First-principles data

Q: What does r2SCAN+U give for CoSi<sub>2</sub>O<sub>5</sub> [P2<sub>1</sub>]?
A: The volumetric mass density is 3.00 g/cm³ and the formation energy with respect to competing phases is 17 meV atom⁻¹.

Task: estimate the DFT (r2SCAN) result for palladium diantimonide (PdSb<sub>2</sub>) [I4/mmm].
Answer: magnetic moment 0.00 μ_B/atom

Q: What does DFT (r2SCAN) give for PtNiLa<sub>2</sub>O<sub>6</sub> [R-3]?
A: The atomic volume is 12.3 A^3/atom.

Q: What does DFT (r2SCAN) give for WTiC<sub>2</sub> [P6<sub>3</sub>/mmc]?
A: The volumetric mass density is 10.50 g/cm³, the cohesive energy E<sub>c</sub> is 7.57 eV/atom and the DOS at E<sub>F</sub> is 0.087 per eV per atom.